{"compound": "reaction Ni(acac)2* → Ni(CH3C(O)CC(CH3)O)(acac)* + H* on Al/Ni-terminated NiAl(110) precovered with 3.0 C2H5 per nm²", "system": "1.64 nm² cell, acac: acetylacetonate", "method": "rev-vdW-DF2", "remark": "this method missed its lab check on clean surfaces' barriers; any barrier to entering the layer is left out", "ETS − E(gas-phase reactant) [eV]": 0.04}
{"compound": "entrance-channel complex of the protolysis MoI4(g) + CH3CH(CH3)OH(g) → Mo(CH3CH(CH3)O)I3(g) + HI(g)", "system": "triplet", "method": "PW6B95-D3(BJ)//ωB97X-D3(BJ)", "remark": "not checked against measurements", "298 K enthalpy referenced to the isolated reactants [kJ mol⁻¹]": -62.9}
{"compound": "amorphous In-Ga-Zn oxide (In:Ga:Zn = 3:2:1)", "system": "O atom (neighbours Ga at 1.85 Å (which has 5 O), In at 2.11 Å (6 O), In at 2.20 Å (6 O)), defect-free, quenched sample 7, 1 eV broadening, energy scale calibrated to ZnO's measured peak", "method": "LAK with a full core hole on r2SCAN geometries", "remark": "such values missed their lab check; a learned potential made the glass", "oxygen K-edge XAS onset (0.25 Mb cross-section threshold) [eV]": 531.41, "intensity-weighted mean energy of the O K-edge absorption (528–548 eV) [eV]": 538.57, "X-ray absorption peak energy Ep (O K edge, 1st of 3 peaks) [eV]": 534.0, "O K-edge absorption peak energy (2nd of 3 peaks) [eV]": 535.8, "E_peak (O K-edge absorption, peak 3 of 3) [eV]": 538.4}
{"compound": "reaction Sc(Me-amd)Cp2* → ScCp2* + Me-amd* on Al/Sc-terminated Al3Sc(111) precovered with 6.9 H per nm²", "system": "2.03 nm² cell, Me-amd: N,N'-dimethylacetamidinate", "method": "optB88-vdW//rev-vdW-DF2", "remark": "the same calculation in rev-vdW-DF2 missed its lab check on clean surfaces' barriers; the search may have missed a lower arrangement of the layer; only an estimate, as no saddle converged; the clean surface's value is doubtful; further bonds break past the saddle; it binds differently on the clean surface", "change in apparent activation energy relative to the clean surface, both measured from the gas phase [eV]": 1.07}
{"compound": "HfO2", "space_group": "Pca21, No. 29", "system": "V_O-Ti_Hf complex, charge -1, spin 1/2, on the O site with 4 Hf at a mean 2.18 Å, about C1 symmetry, nucleus: Hf with 6 O at 2.04 to 2.21 Å, 3.35 Å from the atom with the most spin", "method": "hybrid DFT (HSE06)", "remark": "hardly checked against measurements for such a metal; the electron may be partly the host's own; the isotropic part lacks core polarization", "¹⁷⁷Hf A-tensor eigenvalue of smallest magnitude [MHz]": -2.40, "¹⁷⁷Hf A-tensor eigenvalue of intermediate magnitude [MHz]": -4.19, "largest-magnitude principal value of the ¹⁷⁷Hf hyperfine tensor [MHz]": -5.16}
{"compound": "fluorinated wurtzite ZnO(10-10), with 11.9 F per nm²", "system": "ligand transfer F* + CF3COOH → CF3COO* + HF, which hands CF3COO to a top Zn atom (originally bonded to 4 F and 1 O), 1.34 nm² cell", "method": "r2SCAN+rVV10", "remark": "the product has a lower form; the surface is metastable, as it has a lower form", "ZPE(separated products) − ZPE(separated reactants) [eV]": -0.08}
{"compound": "P replacing Ni at the coincidence-site interface joining the (110) face of NiAl to the N-terminated (000-1) face of wurtzite AlN", "system": "one solute atom per 0.93 nm², matched at 8:11 surface cells, rotated by 12.4°, AlN strained by 3.7% and -2.7%", "method": "DFT (r2SCAN)", "remark": "this method missed its lab check; an idealized interface, with no sites tried inside the AlN; the conductor would break within itself first", "Rice-Wang ΔW_sep per solute, solute retained on the cleaved NiAl surface (< 0 embrittling) [eV]": -0.82, "segregation-induced change in W_sep per unit area (solute staying on the NiAl fracture surface) [J m-2]": -0.14}
{"compound": "amorphous indium gallium oxide with an atomic In:Ga ratio of 1:2", "system": "In atom (bonded to 6 O; 3.30 Å from the defect) at an O vacancy holding one H (charge +1; as H on metal; the missing O was bonded to 1 In and 3 Ga; nearest metals Ga at 1.9 Å, Ga at 1.9 Å, Ga at 2.2 Å, In at 2.3 Å and Ga at 3.4 Å)", "method": "LAK on r2SCAN geometries", "remark": "such values missed their lab check, which had only other elements; a learned potential made the glass", "¹¹⁵In quadrupolar coupling constant C_Q [MHz]": -137}
{"compound": "bare CoSi2(111), ending in a Si-Co-Si trilayer", "system": "ordered monolayer of the phosphonic acid C8H19O3P (R-PO(OH)2 → RPO3H* + ½ H2, R = octyl)", "method": "BEEF-vdW on rev-vdW-DF2 geometries", "remark": "this kind of calculation missed its lab check; at one density or more, a packing that reacted further is lower, so the layer may not last; at one density or more, a proton has passed between the heads, so the equation gives their average form; at one density or more, includes a rearrangement of the surface", "packing density with the lower energy per molecule (3.28 vs. 4.1) [molecules/nm²]": 3.28}
{"compound": "silicon (100) surface in the 2×1 reconstruction with one fluorine atom bonded to each dimer atom", "system": "surface Si atom (bonded to F and 3 Si, and to N of the adsorbate; 1.2 Å below the adsorbate-free surface's top heavy atom) beside intact adsorbed Zr(NMe2)4, coverage 0.85 per nm²", "method": "PBEsol ΔSCF on r2SCAN+rVV10 geometries", "remark": "its lab check passed, but had no case like this; at best metastable, as a reacted form is lower", "Si 2p3/2 core ionization energy (relative to the vacuum level of the surface with no adsorbate, calibrated using one experimental peak) [eV]": 106.65, "ΔBE(Si 2p3/2) vs. the substrate peak [eV]": 1.02}
{"compound": "TiSi2O6 with an amorphous structure", "system": "one He atom, at one cell's bottleneck, in a ring of 1 Ti, 7 Si and 8 O atoms, centred 1.73 Å from the nearest atom of the undisturbed glass, closest contact He to O 2.40 Å", "method": "r2SCAN+rVV10", "remark": "a learned potential made the glass", "length of the diffusive jump over the energy barrier [Å]": 6.3, "maximum displacement of any glass atom between the initial and final states of the hop [Å]": 0.1, "migration energy Em for that individual jump from its shallower side, computed with coarser settings [eV]": 0.26, "Em of that single hop from its lower-energy site (coarser settings) [eV]": 0.27}
{"compound": "EtOH adsorbed on Ge(100)-(2×1), with one SH and one H on each dimer, and every SH on the same side of the row", "system": "coverage 0.78 per nm², intact", "method": "rev-vdW-DF2//r2SCAN+rVV10", "remark": "not checked against measurements", "Ead (negative values indicate attraction to the surface) [eV]": -0.50}
{"compound": "rock-salt MgO", "system": "point defect Co_Mg, net spin 2 μB at charge +1 and 3 μB at charge 0, in a metastable form at charge +1", "method": "r2SCAN + one-dimensional multiphonon theory with HSE06 coupling", "remark": "a lower electronic state was found; other routes probably dominate; such values missed their lab check badly, and real capture can be far faster", "hole-capture cross section of the 0 charge state at room temperature, direct multiphonon process [cm²]": 5.2e-19}
{"compound": "sapphire (Al2O3)", "system": "V_O-La_Al complex, charge -1, spin 1/2, about C1 symmetry, nucleus: O with 4 Al at 1.86 to 2.06 Å, 2.9 Å from the atom with the most spin", "method": "hybrid DFT (HSE06)", "¹⁷O A_iso [MHz]": -24.8, "¹⁷O anisotropic hfi parameter (A∥ − a)/2 [MHz]": -2.93, "¹⁷O NQCC [MHz]": 2.74, "asymmetry parameter η": 0.27, "net spin within the atom's Voronoi cell [electrons]": 0.024, "atomic s spin population ρs (PAW sphere) [electrons]": 0.003}
{"compound": "Si3N4", "space_group": "P31c, No. 159", "system": "α-Si3N4-type structure, in shear on (0001) along [-12-10], other stresses relaxed", "method": "RPBE", "remark": "the indices depend on the axes' setting, which may be turned 180° about c from the usual one", "true shear stress τ at γ = 21% [GPa]": 24.3, "true shear stress τ at γ = 24.5% [GPa]": 27.7, "true shear stress τ at γ = 28% [GPa]": 30.9, "true shear stress τ at γ = 29.8% [GPa]": 32.0, "true shear stress τ at γ = 31.5% [GPa]": 32.7}
{"compound": "AlCl3* dissociation into AlCl2* and Cl* on Al-terminated Al3Ta(110) with 5.7 preadsorbed I atoms per nm²", "system": "1.4 nm² cell", "method": "harmonic transition-state theory on r2SCAN+rVV10//rev-vdW-DF2", "remark": "the same calculation in rev-vdW-DF2 missed its lab check on clean surfaces' barriers; may be too fast, as any rise to the separated fragments isn't counted", "log10 of the rate constant of the forward reaction in s⁻¹ at 200 °C": 5.9, "log10 of the rate constant of the forward reaction in s⁻¹ at 300 °C": 7.0, "log10 of the rate constant of the forward reaction in s⁻¹ at 400 °C": 7.8}